According to vdW-DF3-opt1, neutral V_Cu (6-fold site) in Cu5Sn (No. 216) (Cu-rich case, periodic cell with 24 atoms) (remark: doubtful: it includes the strain energy of another functional's geometry) has a ΔEf of 0.73 eV.

At the HSE06 hybrid DFT level, a sheet of Pt3SSe2Te3 (No. 8) (thickness 1 layer) (remark: doubtful) shows an ionization energy of 6.19 eV.

At the HSE06 hybrid DFT level, In_Cd (next to 2 S, 1 Se and 1 Te) in Cd6S4SeTe (No. 1) (1 out of 12) shows a ΔE_sub of 1.10 eV.

According to HSE06 hybrid DFT, Sc4GaN5 (No. 71) has a calculated minimum direct energy gap of 1.904 eV.

According to r2SCAN meta-GGA, neutral V_Au (site 4 of 7) in Au14CuGe (No. 38) (32-atom simulation cell) has a near-Fermi-level density of states (DOS, window half-width ≈ 0.4 eV) of 0.314 states/eV per atom.

At the r2SCAN meta-GGA level, the (110) surface of LaCu2F6 (C2/m) (3.7 Å film) shows a mean NN distance of 2.015 Å, a slab thickness between the outermost nuclei of 2.640 Å and a shortest nearest-neighbor distance of 1.950 Å.

According to AM05+U, Mg_Cu (site 1 of 2) in Cu2InAlO4 (No. 51) (1 out of 8) has a calculated largest energy gap near the Fermi level of 0.964 eV and a calculated E_gap (HOMO-LUMO) of 0.000 eV.

At the r²SCAN+SOC level, the (010) face of Ru3Ga2Al (No. 65) (12.7 Å thick layer) shows a calculated band gap of 0.00 eV.

At the r2SCAN meta-GGA level, the (100) face of Cu7GaSi2 (No. 139) (7.9 Å thick layer) shows a mean NN distance of 2.349 Å, a slab thickness between the outermost nuclei of 7.461 Å and a shortest nearest-neighbor distance of 2.264 Å.

According to DFT (PBEsol), the (11-20) face of Li2Nb2Se3S (No. 156) (5.2 Å thick layer) has an ionization energy of 4.61 eV.

According to r2SCAN meta-GGA, neutral Zr_Bi in Zr4ZnC2Bi (No. 187) (32-atom simulation cell) has a near-Fermi-level density of states (DOS, window half-width ≈ 0.4 eV) of 0.620 states/eV per atom.

According to r2SCAN meta-GGA, Fe2Ru3CoAl6 (No. 38) has a mean separation ⟨d⟩ between ruthenium and its 8 closest neighbors of 2.555 Å.